First-principles data

compound & space group & system & method & result \\
\hline
LaIrRhSb2 (100) & P4/nmm, tetragonal & d_slab = 4.6 Å & HSE06 & density of states within about 0.2 eV of the Fermi level 0.243 states/eV per atom \\
Sb2S2Te & R3m, rhombohedral & - & vdW-DF3-opt2 & mean electron effective mass 0.36 electron masses \\
BaRhBiO6 & P312, trigonal & - & BEEF-vdW & largest spin moment on one atom 1.008 μB \\
Cd4HgZnSe6 & P3m1, trigonal & Se_i[0], pure-element reservoirs, 48-atom supercell & PET-OMAD-S (machine-learned potential) & formation energy 1.3 eV \\
La3Au4Sn2 & C2/m, monoclinic & - & r2SCAN & formation energy -0.9 eV per atom \\
IrGa2 (10-10) & P-62m, hexagonal & d_slab = 18.4 Å & HISS & work function 4.9 eV \\
Ba3Au9Sn2 & C2/m, monoclinic & Va_Sn[0], supercell of 28 atoms & r2SCAN & mean outward shift of the defect site's first shell of neighbours 0.077 Å; largest shift of a host atom 0.270 Å \\
Ta3W & R-3m, rhombohedral & Va_Ta[0], supercell of 32 atoms & r2SCAN & density of states within about 0.4 eV of the Fermi level 0.980 states/eV per atom \\